Simulation summary

atomic O adsorbed on Ru/Si-terminated CsCl-type RuSi(110) precovered with 10.3 O per nm², 0.97 nm² cell by rev-vdW-DF2 (remark: this method missed its lab check on clean surfaces; the surface itself rearranges; the layer rearranges into a lower form than its reference; may include a further rebuilding of the surface) -> formation energy (against H2O(g) and H2(g)) -0.48 eV, change in adsorption energy from the clean surface (positive if weaker) -0.25 eV
Hf(HF)NF adsorbed on Hf/N-terminated HfN(100) by optB88-vdW//rev-vdW-DF2 (remark: the same calculation in rev-vdW-DF2 missed its lab check; some starts fell apart, so it may be short-lived) -> formation energy (against Hf(s), HF(g), NH3(g) and H2(g)) -3.51 eV
interstitial H near the interface of Si2N2O on Si(001), 1.0 Å into the Si from interface 1, bonded to 1 Si at charge +1, bonded to 1 Si at charge -1, Fermi level at the VBM of Si, against H2 molecules by HISS (remark: one site in one model; includes a wider rearrangement of the stack; not checked against measurements) -> formation energy (charge +1) -2.38 eV
Si on Hf's site near the interface of HfO2/SiO2 on Si(001), 1.9 Å into the amorphous HfO2 from interface 3, the second interface of SiO2 with HfO2, at a site bonded to 6 O, Fermi level at the VBM of Si, against Si and hcp Hf by r²SCAN (remark: one site in one model; not checked against measurements) -> formation energy (charge 0) 2.93 eV
Ir(C2H4)Cp adsorbed on Ir(211) precovered with 4.4 CO per nm², 1.82 nm² cell by optB88-vdW//rev-vdW-DF2 (remark: the same calculation in rev-vdW-DF2 missed its lab check on clean surfaces) -> formation energy (against Ir(s), CH4(g) and H2(g)) 5.41 eV
F_i defect in amorphous In-Ga-Zn oxide, cation ratio In:Ga:Zn = 4:1:1, at a site where it rests at charge -1 as a fluoride ion, with F bonded to Zn at 2.02 Å, Zn at 2.14 Å, In at 2.26 Å, Fermi level at the conduction band minimum, against ½F2 by HSE06 (relaxed in HSE06) (remark: a learned potential made the glass; not checked against measurements; one site in one model; includes a lasting rearrangement of the glass) -> formation energy (charge -1) -3.21 eV
Ir(PF₃) adsorbed on Si-terminated IrSi(011) (axes b < a < c) precovered with 16.5 Si per nm², 1.57 nm² cell by r2SCAN+rVV10//rev-vdW-DF2 (remark: the same calculation in rev-vdW-DF2 missed its lab check on clean surfaces; the surface itself rearranges; the layer rearranges into a higher form than its reference, and a lower one may exist) -> formation energy (against Ir(s), HF(g), PH3(g) and H2(g)) -3.92 eV, change in adsorption energy from the clean surface (positive if weaker) -1.16 eV
Zr(CH3NCH2)(N(CH3)2) adsorbed on Al-terminated D023-ZrAl3(110) by rev-vdW-DF2 (remark: this method missed its lab check) -> formation energy (against Zr(s), CH4(g), NH3(g) and H2(g)) 1.41 eV
RhCl(CO) on Al/Rh-terminated RhAl(110) with 4.0 preadsorbed Cl atoms/nm², 1.01 nm² cell by RPBE//rev-vdW-DF2 (remark: the same calculation in rev-vdW-DF2 missed its lab check on clean surfaces; the layer rearranges into a higher form than its reference, and a lower one may exist) -> formation energy (against Rh(s), CH4(g), H2O(g), HCl(g) and H2(g)) 1.08 eV, change in adsorption energy from the clean surface (positive if weaker) 0.33 eV
SiN(CH₃)₂* on ScSi(010) (Sc/Si termination, cell with c < a < b) by RPBE//rev-vdW-DF2 (remark: the same calculation in rev-vdW-DF2 missed its lab check) -> formation energy (against CH4(g), NH3(g), SiH4(g) and H2(g)) 1.77 eV
SiH₃_ad on the CoSi(100) facet terminated by both Co and Si and already bearing PF₃ at a surface density of 4.3 nm⁻², 1.17 nm² cell by rev-vdW-DF2 (remark: this method missed its lab check on clean surfaces) -> formation energy (against SiH4(g) and H2(g)) -0.92 eV, change in adsorption energy from the clean surface (positive if weaker) 0.29 eV
CH₂CHCH₂ adsorbed on the Si-terminated (011) surface of MnP-type RhSi (axes b < a < c) with 10.1 Si per nm² adsorbed beforehand, 1.58 nm² cell by rev-vdW-DF2 (remark: this method missed its lab check on clean surfaces; the surface itself rearranges; an adsorbed state may be short-lived; the search may have missed a lower arrangement of the layer) -> formation energy (against CH4(g) and H2(g)) 1.88 eV, change in adsorption energy from the clean surface (positive if weaker) -0.28 eV
interstitial H in the GeO₂/Ge(110) interface region, 1.3 Å into the amorphous GeO2 from interface 2, bonded to 1 O at charge +1, bonded to 1 O at charge -1, Fermi level at the VBM of Ge, against H2 molecules by HSE (remark: one site in one model; the H stays a proton, with its electrons on the stack's own atoms; its depth differs with its charge; not checked against measurements) -> formation energy (charge -1) 1.34 eV
a Ga vacancy near the interface of Si3N4 on the polar faces of Al0.25Ga0.75N, 3.2 Å into the Al0.25Ga0.75N from interface 1, the metal face, (0001), of Al0.25Ga0.75N against Si3N4, at a site bonded to 4 N, Fermi level at the VBM of Al0.25Ga0.75N, against α-Ga by r²SCAN (remark: one site in one model; not checked against measurements) -> formation energy (charge 0) 7.00 eV, formation energy (charge -1) 8.12 eV, formation energy (charge -2) 9.56 eV, formation energy (charge -3) 11.46 eV
CH₃CCH₂N(CH₃)CH₃ on Al-terminated Ni₂Al₃(10-11) by rev-vdW-DF2 (remark: this method missed its lab check) -> formation energy (against CH4(g), NH3(g) and H2(g)) 3.03 eV
AlH(CH3) adsorbed on Al/Ir-terminated IrAl(110) precovered with 9.8 F per nm², 1.02 nm² cell by rev-vdW-DF2 (remark: this method missed its lab check on clean surfaces; the surface itself rearranges; the layer rearranges into a higher form than its reference, and a lower one may exist; the layer has a lower arrangement that the search missed; the search may have missed a lower arrangement of the layer; may include a further rebuilding of the surface) -> formation energy (against Al(s) and CH4(g)) -3.14 eV
CCHCHCHCC adsorbate on Pt(111) by rev-vdW-DF2 (remark: this method missed its lab check) -> formation energy (against CH4(g) and H2(g)) 6.86 eV
CH2CHCHC adsorbed on Al/Cu-terminated θ-CuAl2(101) by r2SCAN+rVV10//rev-vdW-DF2 (remark: the same calculation in rev-vdW-DF2 missed its lab check; the surface itself rearranges) -> formation energy (against CH4(g) and H2(g)) 5.33 eV
C₂H₅ adsorbed on Ru(0001) precovered with 1.3 cod per nm², 1.59 nm² cell, cod: 1,5-cyclooctadiene by rev-vdW-DF2 (remark: this method missed its lab check on clean surfaces) -> formation energy (against CH4(g) and H2(g)) 0.95 eV
Si-site Zn near the a-SiO₂/a-InGaZnO₄ interface, 1.0 Å into the amorphous SiO2 from interface 1, at a site bonded to 4 O, Fermi level at the VBM of amorphous InGaZnO4, against hcp Zn and Si by HSE (remark: one site in one model; a hybrid's energy for a metal is a doubtful reference; not checked against measurements) -> formation energy (charge -1) 9.98 eV
an O vacancy near the interface of Al2O3/SiO2 on Si(001), 0.9 Å into the amorphous SiO2 from interface 4, the lower (001) face of Si against SiO2, at a site bonded to 2 Si, Fermi level at the VBM of Si, against O2 molecules by r²SCAN (remark: one site in one model; not checked against measurements) -> formation energy (charge 0) 5.28 eV
an O vacancy near the interface of Al2O3 on In0.5Ga0.5As(110), 1.8 Å into the amorphous Al2O3 from interface 2, the lower (110) face of In0.5Ga0.5As against Al2O3, at a site bonded to 3 Al, Fermi level at the VBM of In0.5Ga0.5As, against O2 molecules by HSE (remark: one site in one model; not checked against measurements) -> formation energy (charge 0) 6.33 eV
Ru(C₂H₄)F₄ on the Al/Ru-terminated (110) surface of RuAl by optB88-vdW//rev-vdW-DF2 (remark: the same calculation in rev-vdW-DF2 missed its lab check; some starts fell apart, so it may be short-lived) -> formation energy (against Ru(s), CH4(g), HF(g) and H2(g)) -0.28 eV
CH₃C(C)NCCH₂ adsorbate on Al/Cu-terminated η2-CuAl(001) slab (axes b < c < a) by rev-vdW-DF2 (remark: this method missed its lab check) -> formation energy (against CH4(g), NH3(g) and H2(g)) 5.86 eV
H adatom on Si-terminated TaSi₂(10-12) at an Si precoverage of 5.9 nm⁻², 1.53 nm² cell by optB88-vdW//rev-vdW-DF2 (remark: the same calculation in rev-vdW-DF2 missed its lab check on clean surfaces; the search may have missed a lower arrangement of the layer) -> formation energy (against H2(g)) -0.31 eV, change in adsorption energy from the clean surface (positive if weaker) 0.02 eV
N adatom on Mo(110) precovered with 1.7 C₆H₆ per nm², 1.75 nm² cell by optB88-vdW//rev-vdW-DF2 (remark: the same calculation in rev-vdW-DF2 missed its lab check on clean surfaces) -> formation energy (against NH3(g) and H2(g)) -1.09 eV
near-interface H interstitial at Al₂O₃ on Al₀.₂₅Ga₀.₇₅N(0001), 4.6 Å into the amorphous Al2O3 from interface 2, the N face, (000-1), of Al0.25Ga0.75N against Al2O3, bonded to 1 O at charge +1, bonded to 2 Al at charge -1, Fermi level at the VBM of Al0.25Ga0.75N, against H2 molecules by HISS (remark: one site in one model; its depth differs with its charge; not checked against measurements) -> formation energy (charge +1) -2.95 eV
O vacancy near the a-HfO₂/monolayer-WSe₂ interface, 5.2 Å into the amorphous HfO2 from interface 1, at a site bonded to 4 Hf, Fermi level at the VBM of monolayer WSe2, against O2 molecules by HSE06+D3(BJ) (remark: one site in one model; not checked against measurements) -> formation energy (charge +1) 5.05 eV, formation energy (charge 0) 6.21 eV
cyclo[CH(SiI)CHCHCHCH] adsorbed on the mixed Si/Ti termination of C54-TiSi₂(131), axes labelled a < b < c by RPBE//rev-vdW-DF2 (remark: the same calculation in rev-vdW-DF2 missed its lab check) -> formation energy (against HI(g), SiH4(g), CH4(g) and H2(g)) 5.28 eV
near-interface O vacancy in a-SiO₂/β-Ga₂O₃(010), 5.8 Å into the amorphous SiO2 from interface 1, at a site bonded to 2 Si, Fermi level at the VBM of β-Ga2O3, against O2 molecules by HISS (remark: one site in one model; includes a wider rearrangement of the stack; not converged with the cell's size; not checked against measurements) -> formation energy (charge +2) -0.22 eV
F_i defect in amorphous In-Ga-Zn oxide, cation ratio In:Ga:Zn = 5:1:6, at a site where it rests at charge -1 as a fluoride ion, with F bonded to Zn at 2.07 Å, Zn at 2.11 Å, In at 2.19 Å, Fermi level at the conduction band minimum, against ½F2 by DD-PBE0 (remark: a learned potential made the glass; not checked against measurements; one site in one model) -> formation energy (charge -1) -3.52 eV
O-site N near the a-Al₂O₃/a-InGaZn₄O₇ interface, 2.3 Å into the amorphous Al2O3 from interface 1, at a site bonded to 4 Al, Fermi level at the VBM of amorphous InGaZn4O7, against N2 molecules and O2 molecules by HSE (remark: one site in one model; includes a wider rearrangement of the stack; not converged with the cell's size; its depth differs with its charge; not checked against measurements) -> formation energy (charge +2) 2.23 eV